DFT results

HSE06 predicts that a B-for-Si substitution neighboring a Mg-for-Si substitution (B_Si–Mg_Si) in 4H-SiC (on the quasi-cubic site of Si and the quasi-cubic site of Si, net spin 1 μB at charge -2 and 0 μB at charge -3, in a metastable form at charge -3) (remark: the pair isn't bound at some charges; such energies were too low in their lab check) has a vertical photoluminescence energy for electron capture at charge -2 of 0.57 eV, an E_opt (vertical), electron photoionization to the conduction band from charge -3 of 1.42 eV, a vertical PL energy, valence band hole captured by the defect at q = -3 of 1.72 eV and an E_opt (vertical), hole photoionization to the valence band from charge -2 of 2.57 eV.

HISS predicts that N on O's site in anatase TiO2 in I41/amd (net spin 1 μB at charge 0 and 0 μB at charge -1) (remark: one charge is never the lowest (negative U); the host also self-traps holes; such values missed their lab check) has a vertical PL energy, valence band hole captured by the defect at q = -1 of 1.08 eV and an E_opt (vertical), hole photoionization to the valence band from charge 0 of 3.69 eV.